First-principles data

At the DFT (r2SCAN) level, an O atom (bonded to 1 In, 1 Ga and 1 Zn; 2.70 Å from the defect) at an O vacancy holding one H (charge -1; as H on metal; the missing O was bonded to 4 In; nearest metals In at 1.7 Å, In at 1.8 Å, In at 2.2 Å, In at 2.4 Å and Zn at 3.2 Å) in amorphous In-Ga-Zn oxide (In:Ga:Zn = 5:1:3) (remark: not checked against measurements; a learned potential made the glass; it may ionize in a larger cell; metals trap two of the electrons, and in HSE06 such forms are almost never as stable as charge +1; without the cell's charged background, about 0.2 eV higher per unit of positive charge; with the core hole its sign may differ) shows an initial-state O 1s binding-energy shift (relative to its element's mean in the defect-free film) of -0.56 eV and an initial-state O 1s binding-energy shift (relative to the same atom without the defect) of 0.08 eV.